DFT results

YGe2NbO6 (Amm2), (010)-oriented surface, 6.2 Å film
functional: r2SCAN
VBM depth below vacuum: 6.5 eV

V5RuGe2 (P-4m2), palladium atom occupying a ruthenium lattice site, 1 in 4
functional: r2SCAN
substitution energy E_sub: 1.1 eV

Au5Ag6Sn (Immm), (001)-oriented surface, 6.1 Å film
functional: PET-MAD-S 1.6 (machine-learned potential)
E_surf: 1.1 J m⁻²

Zn2Cd2STe3 (Cmm2)
functional: PET-OMat-S (machine-learned potential)
E_form: -0.5 eV per atom

Sr2SiO4 (strontium orthosilicate) (Fddd), (010)-oriented surface, 10.2 Å film
functional: r2SCAN+D3(BJ)-ATM
E_vac − E_CBM: 1.9 eV

Sr2Ca2Pt2Pd (R3m)
functional: vdW-DF-C09
atomic volume: 25 Å³ per atom

Al6AsSb5 (C2)
functional: HSE12
remark: doubtful
electron effective mass: 0.28 m_e

ScInN2 (Pmc21)
functional: LDA
remark: doubtful: it includes the strain energy of another functional's geometry
E_form: -1.1 eV per atom

RhSnTe (P21/c)
functional: PBEsol
remark: without LO-TO splitting
highest-frequency Γ mode without LO–TO splitting: 233 cm-1

K2Hg2AsSb (P3m1), (11-20) surface, 7.0 Å film
functional: HSE06
VBM depth below vacuum: 4.3 eV

Ta2WGe6 (C222), bismuth atom occupying a germanium lattice site (next to 5 Ge, 2 Ta and 3 W), 1 in 24
functional: r2SCAN+rVV10
substitution energy E_sub: 2.5 eV

In4Ga3As4Sb3 (R3m)
functional: HSE06
theoretical energy gap between occupied and unoccupied states: 0.000 eV

YbMnSb2 (P4/nmm), cadmium atom occupying an antimony lattice site (8-fold site), 1 in 16
functional: LDA
remark: doubtful
substitution energy E_sub: 0.7 eV

Ag2CuAl2 (Imm2), (010)-oriented surface, 7.5 Å film
functional: PET-OMat-S (machine-learned potential)
E_surf: 1.1 J m⁻²

KCd4P3 (R-3m), gallium atom occupying a cadmium lattice site (3-fold site), 1 in 16
functional: HSE06
remark: doubtful
substitution energy E_sub: 0.6 eV

Co2AlSi2 (P-3m1), gallium atom occupying a silicon lattice site, 1 in 18
functional: PET-MAD-S 1.6 (machine-learned potential)
substitution energy E_sub: 0.5 eV

Mg4Rh3Ni (R-3m), Sn substituting for Mg (next to 3 Ni and 5 Rh), 1 in 16
functional: N12
electronic density of states near the Fermi level (within about 0.4 eV): 0.504 states/eV per atom

Mg2Cd3STe4 (R3m), (11-20)-oriented surface, 6.7 Å film
functional: PBEsol
E_vac − E_CBM: 3.6 eV

Cu3AsS4 (P-43m), indium atom occupying an arsenic lattice site, 1 in 4
functional: r2SCAN
substitution energy E_sub: -1.7 eV

In4Ga2As3Sb3 (Pm)
functional: PBEsol
electronic density of states near the Fermi level (within about 0.4 eV): 0.077 states/eV per atom

Ag8Au2Sn2BiSb3 (Fmm2)
functional: r2SCAN
ρ: 10.24 g/cm3
avg. NN distance r_NN: 2.981 angstrom
a: 8.618 angstrom
cell parameter along the b axis: 8.673 angstrom
c lattice constant: 17.95 angstrom
mean separation ⟨d⟩ between antimony and its 12 closest neighbors: 3.095 angstrom

Sr2MgZn (R3m), (11-20)-oriented surface, 7.1 Å film
functional: v2-sregTM
theoretical E_g: 0.0 eV

Ta5Bi (P2/m)
functional: PBEsol
atomic volume: 19 Å³ per atom

HfZrNbS6 (P312)
functional: vdW-DF-cx
remark: doubtful: it includes the strain energy of another functional's geometry
E_form: -1.6 eV per atom

RbSnCl2I (P-1), (110)-oriented surface, 4.6 Å film
functional: HSE06
E_surf: 0.0 J m⁻²

BaIrPtO6 (P312)
functional: optB88-vdW
total magnetic moment per atom: 0.3 Bohr magnetons per atom

MgZnPt6 (Fm-3m)
functional: LDA
Debye temperature from elastic constants: 310.8 K

SrIrNiZn, (11-20)-oriented film, about 8 Å thick, with Pt for the outermost Ir
functional: PBEsol
work function Φ: 3.8 eV

Y2PtSi3 (P6/mmm), hafnium atom occupying an yttrium lattice site (next to 12 Si), 1 in 8
functional: PET-MAD-S 1.6 (machine-learned potential)
substitution energy E_sub: 1.4 eV

CaMg5Ag2 (Immm), (100)-oriented surface, 7.2 Å film
functional: HSE06
work function Φ: 3.4 eV

Nb6FeAs2 (P-62m), (10-10)-oriented surface, 18.3 Å film
functional: r2SCAN+rVV10
work function Φ: 4.2 eV

TiMnO4 (P2/c)
functional: SevenNet-0 (machine-learned potential)
remark: not the ground state
atomic volume: 10 Å³ per atom